DFT results

1. Nb6MnTl (space group Pm-3): r2SCAN meta-GGA theoretical density 9.661 g/cc, average nearest-neighbor distance 2.580 Å, cell length a 5.197 Å, average distance from the Tl site to its 12 nearest neighbors 2.934 Å